Calculated properties

formula & system & theory & remark & result \\
\hline
a-InGaZnO4 (cooling rate 3 K/ps) & O atom (bonded to 1 In, 1 Ga and 1 Zn; 2.60 Å from the defect) at an O vacancy holding one H (charge -1; as H on metal; the missing O was bonded to 1 In, 1 Ga and 2 Zn; nearest metals Ga at 1.2 Å, Ga at 1.7 Å, Ga at 2.8 Å, Zn at 3.0 Å and In at 3.3 Å) & HSE06 on r²SCAN geometries & such values missed their lab check; a learned potential made the glass; it may ionize in a larger cell; metals trap two of the electrons, and in HSE06 such forms are almost never as stable as charge +1; the sign means little, as η is near 1 & quadrupole coupling C_Q of ¹⁷O 4.80 MHz \\
SrTiO3 (perovskite, 4 f.u. cell, 1 Hf in place of Ti) & film orientation: (001), in-plane lattice: clamped to LaNiO3, space group: P4, axes: pseudocubic with a ≤ b & DFT-PBEsol & the same calculation in PBEsol on the r2SCAN+rVV10 structure missed its lab check; for one orientation of the dopants & optical permittivity along a 5.67; optical permittivity along b 5.67; optical permittivity along c 5.25 \\
Hf0.5Zr0.5O2 (Pca2₁) doped with Sn at 18.8% of the cation sublattice & zero stress, single Hf13Zr13Sn6O64 SQS, homogeneous polarization switching via the tetragonal phase & DFT (r2SCAN) & not checked against measurements & switching barrier 50.8 meV per formula unit; energy of the reversed state relative to the start, with the dopants left in place 2.3 meV per formula unit; spontaneous polarization (half the charge switched along c) 40.4 μC/cm² \\
interstitial O in amorphous Ga-Zn oxide (Ga:Zn = 5:1) & at a site where it rests at charge 0 as a peroxide ion, with O bonded to Ga at 1.89 Å, and O bonded to Ga at 1.93 Å, Ga at 1.96 Å & DD-PBE0 & a learned potential made the glass; not checked against measurements, and a related check on crystals missed; a single hole may be bound too weakly; one site in one model & transition level below conduction band (0/-1) 1.28 eV; transition level below conduction band (-1/-2) 2.44 eV; transition level above valence band (0/-1) 3.37 eV; transition level above valence band (-1/-2) 2.20 eV \\
the gas-phase dissociative ionization e⁻ + RuH(PF3)4 → RuH(PF3)3⁺ + PF3 + 2 e⁻ & - & r²SCAN-D4//ωB97X-D3(BJ) & not checked against measurements & thermochemical threshold energy at 0 K 9.14 eV \\
amorphous indium gallium zinc oxide with an atomic ratio of In:Ga:Zn = 1:3:2 & Zn atom (bonded to 3 O and 1 H; to 3 O without the defect; 1.69 Å from the defect) at interstitial H (charge -1; as H on metal; nearest metals Zn at 1.7 Å, Zn at 1.7 Å, Zn at 2.4 Å, Zn at 3.1 Å and In at 3.1 Å) & DFT (r2SCAN) & such values missed their lab check; a learned potential made the glass; usually not the lowest form at this charge; the sign means little, as η is near 1 & quadrupole coupling C_Q of ⁶⁷Zn -15.4 MHz; field-gradient asymmetry η 0.96 \\
the Si adatom on Ru/Si-terminated CsCl-type RuSi(211) & ideal cut & RPBE & not checked against measurements; this ideal face wouldn't be stable in equilibrium & effective formation energy (against the bulk, stoichiometric crystal at 300 °C) -0.70 eV \\
the reaction CNH* → NH* + C* on Cu(111) & - & harmonic transition-state theory on RPBE//rev-vdW-DF2 & - & log10 of the forward rate constant in s⁻¹ (200 °C) -20.2; log10 of the forward rate constant in s⁻¹ (300 °C) -14.8; log10 of the forward rate constant in s⁻¹ (400 °C) -10.9; log10 of the backward rate constant in s⁻¹ (300 °C, per site at unit coverages) 6.5 \\